{"formula": "CsHgBrCl₂", "sg": "P4/mmm", "xc": "r2SCAN+rVV10", "formation energy per atom [eV/atom]": -1.38}